Simulation summary

P vacancy in Be2Ge2As3P in C2 was studied in HSE, where its ε(+/0) − Ev equals 0.33 eV, its Ec − ε(+/0) equals 0.99 eV, its ε(0/-) − Ev equals 0.70 eV and its Ec − ε(0/-) equals 0.62 eV.

Ni substituting for Sn (Ni(Sn)) in Cu2MgSnTe4 in I-42m, no. 121 was studied in DD-RSH-CAM, where its ε(-/2-) − Ev equals 0.54 eV and its Ec − ε(-/2-) equals 0.63 eV.

Within HSE, Nd substituting for Zn (Nd(Zn)) in ZnSiAsP in I2_12_12_1, no. 24 (remark: 4f levels left out) is found to have an ε(+/0) − Ev of 1.62 eV, an Ec − ε(+/0) of 0.20 eV, an ε(0/-) − Ev of 1.67 eV and an Ec − ε(0/-) of 0.15 eV.

Within r2SCAN with HSE06 band edges, Mg on Tb's site in Tb3CuSnS7 in P63 (remark: further charges may be stable; 4f levels left out) is found to have an ε(0/-) − Ev of 0.66 eV and an Ec − ε(0/-) of 1.90 eV.

Within HSE, C substituting for O neighboring Sr substituting for Zr (C(O)–Sr(Zr)) in monoclinic zirconium(IV) oxide is found to have an ε(2+/0) − Ev of 3.25 eV, an Ec − ε(2+/0) of 1.96 eV, an ε(0/-) − Ev of 3.28 eV, an Ec − ε(0/-) of 1.93 eV, an ε(-/2-) − Ev of 3.55 eV and an Ec − ε(-/2-) of 1.66 eV.

Within r2SCAN with HSE06 band edges, N on O's site in Ba2ScO3F in I4mm (site 2a at 0 0 0.48) is found to have an ε(+/0) − Ev of 1.26 eV, an Ec − ε(+/0) of 3.78 eV, an ε(0/-) − Ev of 2.33 eV and an Ec − ε(0/-) of 2.71 eV.

Within HSE, Sc substituting for Hf neighboring Ti substituting for Hf (Sc(Hf)–Ti(Hf)) in hafnium(IV) oxide (HfO2) in Pca2_1, no. 29 (remark: the host may rearrange around Sc_Hf–Ti_Hf(+1); the host may rearrange around Sc_Hf–Ti_Hf(+2)) is found to have an ε(2+/+) − Ev of 0.39 eV and an Ec − ε(2+/+) of 5.70 eV.

A H interstitial defect (H(i)) in MgCdTe2 in Pmc2_1, no. 26 was studied in r2SCAN+rVV10 with HSE06 band edges, where its ε(+/-) − Ev equals 1.21 eV and its Ec − ε(+/-) equals 1.20 eV.

The Pb self-interstitial (Pb(i)) in antiferroelectric lead(II) zirconate was studied in HSE, where its ε(4+/2+) − Ev equals 1.67 eV, its Ec − ε(4+/2+) equals 2.22 eV, its ε(-/2-) − Ev equals 3.15 eV, its Ec − ε(-/2-) equals 0.74 eV, its ε(2-/4-) − Ev equals 3.53 eV and its Ec − ε(2-/4-) equals 0.35 eV.

Within r2SCAN+rVV10 with HSE06 band edges, F substituting for O (F(O)) in praseodymium oxide bromide (PrOBr) in P4/nmm, no. 129 (remark: further charges may be stable; 4f levels left out) is found to have an ε(+/0) − Ev of 5.32 eV and an Ec − ε(+/0) of 0.21 eV.

A Cu-site vacancy (V(Cu)) in Cu2ZnSiTeS3 in Cm, no. 8 was studied in HSE, where its ε(0/-) − Ev equals 0.11 eV and its Ec − ε(0/-) equals 1.74 eV.

Within r2SCAN with HSE06 band edges, Se substituting for Sb (Se(Sb)) in PtSiSb in Pbca, no. 61 is found to have an ε(+/0) − Ev of 0.38 eV and an Ec − ε(+/0) of 0.01 eV.

Interstitial H in LaAuO in P4/nmm was studied in HSE (remark: The perfect crystal gains by a distortion that a defect or a carrier set off in another calculation, so it is probably unstable at 0 K, and these numbers are for the undistorted form), where its ε(+/0) − Ev equals 0.38 eV and its Ec − ε(+/0) equals 0.00 eV.

Ge substituting for Y neighboring Ge substituting for Y (Ge(Y)–Ge(Y)) in C-type yttrium sesquioxide was studied in PBE0, where its ε(2+/0) − Ev equals 3.71 eV and its ε(0/2-) − Ev equals 4.51 eV.

Antisite W on the Sr sublattice (W(Sr)) in SrWON2 in P1, no. 1 (site 1a: 0.74 0.77 0.75) was studied in HSE, where its ε(4+/2+) − Ev equals 1.08 eV and its Ec − ε(4+/2+) equals 0.33 eV.

Ag vacancy in AgCu2PS4 in I-42m was studied in r2SCAN with HSE06 band edges, where its ε(0/-) − Ev equals 0.10 eV and its Ec − ε(0/-) equals 2.43 eV.